{"formula": "La3YSe4", "sg": "Cmmm", "xc": "r²SCAN+rVV10", "minimum yttrium–selenium bond distance d_min [Å]": 2.91, "minimum lanthanum–selenium bond distance d_min [Å]": 3.00}
{"formula": "SrTiO₃", "sg": "Imma, No. 74", "xc": "r²SCAN", "minimum titanium–oxygen bond distance d_min [Å]": 1.96, "minimum strontium–oxygen bond distance d_min [Å]": 2.64}
{"formula": "Sr₂Ir₃Zn₂", "sg": "C2/m, No. 12", "xc": "r²SCAN", "nearest-neighbour Ir–Ir distance [Å]": 2.44, "minimum iridium–zinc bond distance d_min [Å]": 2.66, "minimum strontium–iridium bond distance d_min [Å]": 3.09}
{"formula": "WMnFe4", "sg": "F-43m", "xc": "r²SCAN", "nearest-neighbour Fe–Fe distance [Å]": 2.37, "minimum manganese–iron bond distance d_min [Å]": 2.78, "minimum tungsten–iron bond distance d_min [Å]": 2.78}
{"formula": "CsPbHgCl₅", "sg": "C2/c, No. 15", "xc": "r²SCAN+rVV10", "minimum mercury–chlorine bond distance d_min [Å]": 2.50, "minimum lead–chlorine bond distance d_min [Å]": 2.78, "minimum cesium–chlorine bond distance d_min [Å]": 3.36}
{"formula": "Ba₃CaZn₂", "sg": "P4/mmm, No. 123", "xc": "r²SCAN", "minimum barium–zinc bond distance d_min [Å]": 3.47, "nearest-neighbour Ca–Ca distance [Å]": 4.11}
{"formula": "PbPuBr₆", "sg": "C2/m, No. 12", "xc": "r²SCAN+rVV10", "minimum plutonium–bromine bond distance d_min [Å]": 2.74, "minimum lead–bromine bond distance d_min [Å]": 3.00}
{"formula": "Fr4HgAs2", "sg": "R-3m", "xc": "r²SCAN+rVV10", "minimum mercury–arsenic bond distance d_min [Å]": 2.49, "minimum francium–arsenic bond distance d_min [Å]": 3.61}
{"formula": "UNSe", "sg": "P4/nmm", "xc": "r²SCAN", "minimum uranium–nitrogen bond distance d_min [Å]": 2.26, "minimum uranium–selenium bond distance d_min [Å]": 3.04}
{"formula": "SrCo2AsP", "sg": "I4mm", "xc": "r²SCAN", "minimum cobalt–phosphorus bond distance d_min [Å]": 2.19, "minimum cobalt–arsenic bond distance d_min [Å]": 2.31, "minimum strontium–arsenic bond distance d_min [Å]": 3.24}
{"formula": "NbNiP₂", "sg": "P6₃/mmc, No. 194", "xc": "r²SCAN", "minimum nickel–phosphorus bond distance d_min [Å]": 2.30, "minimum niobium–phosphorus bond distance d_min [Å]": 2.54}
{"formula": "BaPbOS", "sg": "Pca2₁, No. 29", "xc": "r²SCAN+rVV10", "minimum lead–oxygen bond distance d_min [Å]": 2.13, "minimum barium–oxygen bond distance d_min [Å]": 2.55, "minimum lead–sulfur bond distance d_min [Å]": 2.69}
{"formula": "CsCaVO₄", "sg": "P2₁/m, No. 11", "xc": "r²SCAN", "minimum vanadium–oxygen bond distance d_min [Å]": 1.69, "minimum calcium–oxygen bond distance d_min [Å]": 2.33, "minimum cesium–oxygen bond distance d_min [Å]": 2.95}
{"formula": "Cs₂FeSnBr₆", "sg": "Immm, No. 71", "xc": "r²SCAN+U+rVV10", "minimum iron–bromine bond distance d_min [Å]": 2.62, "minimum tin–bromine bond distance d_min [Å]": 2.90, "minimum cesium–bromine bond distance d_min [Å]": 3.90}
{"formula": "Sc₆Ru₅Pt", "sg": "Immm, No. 71", "xc": "r²SCAN", "minimum scandium–ruthenium bond distance d_min [Å]": 2.75, "minimum scandium–platinum bond distance d_min [Å]": 2.80}
{"formula": "Pd₂CuGe₄", "sg": "R3̄m, No. 166", "xc": "r²SCAN", "minimum palladium–germanium bond distance d_min [Å]": 2.51, "minimum copper–germanium bond distance d_min [Å]": 2.55}
{"formula": "Sr₂NiIrO₆", "sg": "P1, No. 1", "xc": "r²SCAN+U", "minimum iridium–oxygen bond distance d_min [Å]": 1.92, "minimum nickel–oxygen bond distance d_min [Å]": 2.03, "minimum strontium–oxygen bond distance d_min [Å]": 2.49}
{"formula": "C₁₆H₁₆O₄S", "sg": "P1̄, No. 2", "xc": "r²SCAN+rVV10", "minimum carbon–hydrogen bond distance d_min [Å]": 1.08, "minimum carbon–oxygen bond distance d_min [Å]": 1.22, "minimum hydrogen–sulfur bond distance d_min [Å]": 1.36, "nearest-neighbour C–C distance [Å]": 1.39}
{"formula": "Sr₅Nb₅O₁₆", "sg": "Pmn2₁, No. 31", "xc": "r²SCAN", "minimum niobium–oxygen bond distance d_min [Å]": 1.83, "minimum strontium–oxygen bond distance d_min [Å]": 2.46}
{"formula": "RbHPO₃F", "sg": "P2₁/c, No. 14", "xc": "r²SCAN", "minimum hydrogen–oxygen bond distance d_min [Å]": 1.02, "minimum phosphorus–oxygen bond distance d_min [Å]": 1.48, "minimum phosphorus–fluorine bond distance d_min [Å]": 1.59, "minimum rubidium–oxygen bond distance d_min [Å]": 2.86}
{"formula": "CsRb₂Bi", "sg": "Fm3̄m, No. 225", "xc": "r²SCAN+rVV10", "minimum cesium–rubidium bond distance d_min [Å]": 3.88, "minimum rubidium–bismuth bond distance d_min [Å]": 3.88}
{"formula": "SrMg₂PtGe", "sg": "I4mm, No. 107", "xc": "r²SCAN", "minimum platinum–germanium bond distance d_min [Å]": 2.48, "minimum magnesium–platinum bond distance d_min [Å]": 2.70, "minimum strontium–germanium bond distance d_min [Å]": 3.35}
{"formula": "Zr₄Cu", "sg": "I4/m, No. 87", "xc": "r²SCAN", "minimum zirconium–copper bond distance d_min [Å]": 2.83}
{"formula": "Cs₂KPuBr₆", "sg": "Fm3̄m, No. 225", "xc": "r²SCAN+rVV10", "minimum plutonium–bromine bond distance d_min [Å]": 2.84, "minimum potassium–bromine bond distance d_min [Å]": 3.05, "minimum cesium–bromine bond distance d_min [Å]": 4.17}